First-principles data

When C2FMg2Mo (space group P-6m2, #187) is calculated with GGA-PBEsol, the enthalpy of formation is -0.6 eV atom⁻¹.
When a two-dimensional (2D) nanosheet of Hf2MoS8Sn is calculated with GGA-PBEsol, the nearest-neighbor distance averaged over all atoms is 2.481 angstrom, the vertical height h between the lowest and highest atoms is 3.135 angstrom, the lattice parameter a is 3.486 angstrom, the b-axis length is 12.26 angstrom and the avg. NN distance at the Mo site (6 neighbors) is 2.447 angstrom.